Calculations on a surface O atom (bonded to 2 Hf, and to Si of the adsorbate; 0.3 Å above the adsorbate-free surface's top heavy atom) beside reacted Si2Cl6 (split into Cl4Si2 (on O) and 2 × Cl (on Hf)) on pristine monoclinic HfO$_2$(001) (coverage 0.95 per nm²) with PBEsol ΔSCF on r2SCAN+rVV10 geometries (remark: its lab check passed, but had no case like this; the surface is metastable, as it has a lower form; other products may be lower) yield an O 1s binding energy (referenced to the vacuum level of the adsorbate-free surface, calibrated to one measured line) of 536.76 eV and an O 1s core-level shift with respect to the substrate line of 0.58 eV.
Calculations on a surface O atom (bonded to 2 Al, and to In of the adsorbate; 0.5 Å below the adsorbate-free surface's top heavy atom) beside intact adsorbed InMe3 on bare a-Al$_2$O$_3$ (coverage 0.90 per nm²) with r2SCAN ΔSCF on r2SCAN+rVV10 geometries (remark: its lab check passed, but had no case like this; one small patch, and a learned potential made the glass; partly dissociated, with a bond stretched by over 18%; at best metastable, as a reacted form is lower) yield an O 1s binding energy (referenced to the vacuum level of the adsorbate-free surface, calibrated to one measured line) of 536.27 eV, an O 1s core-level shift with respect to the substrate line of -0.61 eV, a ΔBE_initial(O 1s) vs. substrate peak of -0.28 eV and a relaxation contribution to the O 1s chemical shift with respect to the substrate peak of -0.33 eV.
Calculations on an O atom (in C4H13N2O3Si; bonded to H and O; accepting an H bond from O, donating an H bond to O) of the adsorbed product of the step O-SiH(NMe2)2* + O3 → O-Si(NMe2)2(OOOH)* (earlier: SiH(NMe2)3 binds at O-H and loses NMe2 as HNMe2) on silanol-terminated SiO$_2$ (α-cristobalite, (101) face) with 4.9 single ≡Si–OH sites per nm² (coverage 0.61 per nm²) with PBEsol ΔSCF on r2SCAN+rVV10 geometries (remark: its lab check passed, but had no case like this; the product may have lower forms; less sure, as electrons probably drifted into a level that the hole pulls down) yield an O 1s binding energy (referenced to the vacuum level of the adsorbate-free surface, calibrated to one measured line) of 539.74 eV and an O 1s core-level shift with respect to the substrate line of 1.80 eV.
Calculations on an O atom (in C11H19O2; bonded to C, and to Zr of the surface; accepting an H bond from O; one of 2 alike) of reacted 2,2,6,6-tetramethyl-3,5-heptanedione (enol) (split into C11H19O2 (on Zr) and H (on O)) on surface-hydroxylated m-ZrO$_2$($\bar{1}$11) (4.5 OH_br/nm²) (coverage 0.56 per nm²) with HSE06 ΔSCF on r2SCAN+rVV10 geometries (remark: its lab check passed, but had no case like this; other products may be lower) yield an O 1s binding energy (referenced to the vacuum level of the adsorbate-free surface, calibrated to one measured line) of 536.24 eV and an O 1s core-level shift with respect to the substrate line of 1.61 eV.
With r2SCAN ΔSCF on r2SCAN+rVV10 geometries, we obtain for an O atom (in C9H21O3Ti; bonded to C and Ti; one of 3 alike) of the adsorbed product of the step Si-H* + Ti(OiPr)4 → Si-Ti(OiPr)3* + iPrOH on Si$_{0.5}$Ge$_{0.5}$(100)-2×1 with 1 ML of H (one on every dimer atom) (coverage 0.82 per nm²) (remark: its lab check passed, but had no case like this; one random arrangement of the alloy; the product may have lower forms) an O 1s binding energy (referenced to the vacuum level of the adsorbate-free surface, calibrated to one measured line) of 536.08 eV.